We ran PBEsol on CuAlSTe [Cc] and found that its Θ$_D$ (elastic) is 298.8 K.

When a neutral copper vacancy in Cu$_3$Al [P6$_3$/mmc] (periodic cell with 24 atoms) is calculated with r2SCAN (remark: doubtful), the density of electronic states g(E) within roughly 0.4 eV on either side of the Fermi level is 0.305 states/eV per atom.

When the Tl$_2$MnCl$_2$Br$_4$ (1 0 1) surface [I4/mmm] (5.7-Å-thick slab) is calculated with PBEsol, the EA is 5.5 eV.

We ran LDA on a two-dimensional crystal of Pd$_3$NiSe$_8$ [C2/m] (1-layer slab) and found that its VBM depth below vacuum is 5.5 eV.

We ran HSE06 on the Mg$_2$SnSiP$_4$ (1 0 0) surface [I$\bar{4}$] (11.6-Å-thick slab) and found that its mean NN distance is 2.351 angstrom, its slab thickness d between the centres of the outermost atoms is 11.39 angstrom and its shortest interatomic distance is 2.235 angstrom.

When the Pd$_3$PtGe$_2$ (0 0 1) surface [C2/c] (7.6-Å-thick slab) is calculated with BLYP, the calculated bandgap is 0.0 eV.

We ran HSE06 on a lead-for-silver substitution in Ag$_2$GaAl$_4$ [R$\bar{3}$m] (1 out of 8) and found that its density of electronic states g(E) within roughly 0.4 eV on either side of the Fermi level is 0.279 states/eV per atom.

We ran HSE06 on CaRhP [I41md] (remark: doubtful: it includes the strain energy of another functional's geometry) and found that its formation energy is -1.1 eV atom⁻¹.

When the YBiO$_3$ (0001) surface [R$\bar{3}$] (9.8-Å-thick slab) is calculated with WC, the VBM depth below vacuum is 6.3 eV.

When a chromium-for-manganese substitution (next to 6 Co and 2 Mn) in Mn$_4$Co$_3$ [R$\bar{3}$] (1 out of 16) is calculated with r2SCAN+rVV10 (remark: doubtful: it includes the strain energy of another functional's geometry), the energy of substitution is -0.1 eV.

We ran r2SCAN on a neutral platinum vacancy (5-fold site) in Ba$_2$Pt$_3$AuGa$_4$ [P$\bar{4}$m2] (30-atom cell, μ$_i$ = μ$_i$(pure element)) and found that its defect formation enthalpy ΔH$_f$ is 2.0 eV.

We ran PBEsol on Ge substituting for Sb in La3Sb [Pm-3m] (1 in 8) and found that its density of electronic states g(E) within roughly 0.4 eV on either side of the Fermi level is 1.131 states/eV per atom.

We ran RPA@r2SCAN on TaNb [R-3m] and found that its formation energy is 0.1 eV atom⁻¹.

We ran r2SCAN on a neutral Y-on-Sc antisite (site 1 of 2) in YSc4Al2N7 [C2/m] (42-atom cell) and found that its mean outward relaxation of the nearest neighbours around the defect is 0.080 angstrom and its max. displacement of host atoms is 0.194 angstrom.

When CaPd$_2$Au$_4$ [I4/mmm] is calculated with r2SCAN-L, the formation energy is -0.4 eV atom⁻¹.

We ran r2SCAN on Ti6Mo3WRh2 [I4mm] and found that its formation energy is -0.3 eV atom⁻¹.